DFT results

compound, symmetry, system, method, remark, "equilibrium activation energy of diffusion by Nb vacancies, from its most stable site (Nb-rich) [eV]", "equilibrium activation energy of diffusion by Nb vacancies, from its most stable site (Si-rich) [eV]"
niobium disilicide (NbSi₂), P6₂22, "Sc solute, Δμi ≤ 0 and vacancy E_f ≥ 0 as the only bounds on the rich limits, no limits from other compounds", optB86b-vdW on r²SCAN geometries, the same calculation in r2SCAN missed its lab check; this route is in doubt, 8.38, 6.78